Calculated properties

tetragonal Pd2AgGa(1 1 0) (#123), 8.2 Å film
functional: mBEEF
remark: doubtful: it includes the strain energy of another functional's geometry
surface energy γ: 1.0 J/m²

rhombohedral YScCSe(11-20) (#160), 3.6 Å film
functional: HSE06
surface energy γ: 1.1 J/m²

orthorhombic SrLaIr2Ge4(0 1 0) (#38), 11.0 Å film
functional: HSE06
remark: doubtful: it includes the strain energy of another functional's geometry
surface energy γ: 1.2 J/m²

orthorhombic Co2PtNi3(0 1 0) (#38), 5.1 Å film
functional: PBEsol
remark: doubtful: the cells may differ in a second way, such as a distortion that only some of them made, so their differences needn't come from the stated change
surface energy γ: 2.6 J/m²

rhombohedral Na3LaCl6(11-20) (#148), 10.5 Å film
functional: optB86b-vdW
remark: doubtful: it includes the strain energy of another functional's geometry
surface energy γ: 0.4 J/m²

tetragonal SrPd2Ge2(1 0 0) (#139), 4.4 Å film
functional: r2SCAN
surface energy γ: 1.0 J/m²

orthorhombic Sr2ZnPAs(1 1 0) (#36), 12.2 Å film
functional: PET-OMAD-S+D3(BJ) (machine-learned potential)
surface energy γ: 1.3 J/m²

rhombohedral Mn2AuC(11-20) (#166), 8.6 Å film
functional: MACE-MPA-0 (machine-learned potential)
surface energy γ: 1.9 J/m²

monoclinic Ca6O5F(0 1 0) (#12), 15.2 Å film
functional: PBEsol
surface energy γ: 1.3 J/m²

tetragonal V2NbTa2C5(1 1 0) (#139), 6.5 Å film
functional: r2SCAN
surface energy γ: 1.4 J/m²

hexagonal HfIrGe(10-10) (#186), 11.0 Å film
functional: PBEsol
remark: doubtful: the cells may differ in a second way, such as a distortion that only some of them made, so their differences needn't come from the stated change
surface energy γ: 2.0 J/m²

MgCd2S3 (Cmc21), (100) surface, 12.2 Å film
functional: HSEsol+SOC
remark: doubtful: it includes the strain energy of another functional's geometry
surface energy γ: 0.4 J/m²